{"compound": "Ta2Re3W2 intermetallic", "space_group": "Cm", "method": "PBEsol", "E_f [eV atom⁻¹]": -0.10}
{"compound": "Cu2SiTe3", "space_group": "Imm2", "method": "r2SCAN", "V/N [Å³/atom]": 26.0}
{"compound": "TiIrGe", "space_group": "Pnma", "system": "(001) surface, 14.7 Å film", "method": "HSE06", "remark": "doubtful: it includes the strain energy of another functional's geometry", "γ_surf [J m⁻²]": 2.32}
{"compound": "Co4Rh2Ni5 intermetallic", "space_group": "P1", "method": "r2SCAN", "electronic density of states near the Fermi level (within about 0.4 eV) [states/eV per atom]": 0.940, "spin polarization around the Fermi energy [%]": -66.19, "max. atomic spin moment m_s [μ_B]": 2.073, "energy relative to the composition-weighted average of Rh6Ni5 and Co6Ni5 in their P-1 forms [meV per atom]": -7.669}